First-principles data

We ran r²SCAN on r²SCAN+rVV10 geometries on a surface W atom (bonded to 10 W, and to C of the adsorbate; level with the adsorbate-free surface's top heavy atom) beside the adsorbed product of the step NMe2* → NMe* + CH3* (earlier: NMe2 is adsorbed alone) on pristine W(110) (adsorption density 0.88 nm⁻²) (remark: the product may have lower forms) and found that its Bader charge of W (ground state) is 0.28 e and its Bader charge of W (with the core hole, counting its charge) is -0.30 e.
We ran r²SCAN on r²SCAN+rVV10 geometries on a W atom (in Cl3W; bonded to 3 Cl, and to 4 Cu of the surface) of the adsorbed product of the step WCl4* → WCl3* + Cl* (earlier: WCl5 dissociates at its bond to Cl) on pristine Cu(111) (adsorption density 1.14 nm⁻²) (remark: the product may have lower forms) and found that its Bader charge of W (ground state) is 1.44 e, its Bader charge of W (with the core hole, counting its charge) is 1.07 e, its local spin moment of W (ground state) is 1.17 μB, its local spin moment of W (with the core hole) is 1.41 μB and its adsorbate's gain of Bader electrons with the core hole (which overstates the charge transfer) is 1.20.
We ran r²SCAN on r²SCAN+rVV10 geometries on a W atom (in F5W; bonded to 5 F, and to N of the surface) of the adsorbed product of the step WF6 → WF5* + F* on bare GaN (10-10) substrate (adsorption density 1.01 nm⁻²) (remark: the product may have lower forms; less sure, as electrons probably drifted into a level that the hole pulls down) and found that its Bader charge of W (with the core hole, counting its charge) is 2.94 e and its adsorbate's gain of Bader electrons with the core hole (which overstates the charge transfer) is 0.80.
When a W atom (bonded to 1 O at 2.16 Å, 8 W at 2.62 to 3.22 Å and 1 Al at 3.06 Å; in the electrode's outer plane) in a stack of a-Al2O3 between tungsten (110) contacts is calculated with DFT (r2SCAN) (remark: one small model of the interface; the stack has a lower, rebuilt form), the Bader charge of W (ground state) is 0.02 e.
We ran DFT (r2SCAN) on an extra W atom in amorphous Si4O5N2 (charge +1, mean over cells' lowest sites) (remark: a learned potential made the glass) and found that its Bader charge of W is 1.18 e and its net spin moment is 3 μB.
We ran DFT (r2SCAN) on interstitial tungsten diffusion in ZrSi2 (Cmcm) (cell edges c, a, b in order of increasing length) and found that its Bader charge of W (at the transition state) is -0.26 e, its magnetic moment of W (at the transition state) is 0 μB, its relaxation volume (at the transition state) is 20.0 Å³, its shortest W-Si distance (at the transition state) is 2.40 Å and its shortest W-Zr distance (at the transition state) is 2.75 Å.
When a W atom (bonded to 3 O at 2.06 to 2.26 Å and 5 W at 2.69 to 3.20 Å; bonded to the added O; in the electrode's outer plane) at interstitial O (1.4 Å outside the electrode's outer plane) in a stack of amorphous HfO2 film with W(110) top and bottom electrodes and 6.2 × 10¹⁴ cm⁻² of extra oxygen is calculated with DFT (r2SCAN) (remark: one small model of the interface; the stack has a lower, rebuilt form), the Bader charge of W (ground state) is 0.74 e.
When an extra W atom in amorphous GeSe (charge 0, mean over cells) is calculated with DFT (r2SCAN) (remark: a learned potential made the glass; a saddle is unconfirmed), the Bader charge of W (at the transition state of migration) is 1.07 e, the net spin moment (at the transition state of migration) is 1 μB, the distance from W to its nearest atom (at the transition state of migration) is 2.40 Å and the strain energy of the glass (at the transition state of migration) is 5.44 eV.